[r2SCAN meta-GGA] InGaTa2O8 [Cm]: mean atomic volume = 13.4 A^3/atom
[r2SCAN meta-GGA] InAl7As7P [Cm], pressurized to 4 GPa: mean atomic volume = 22.1 A^3/atom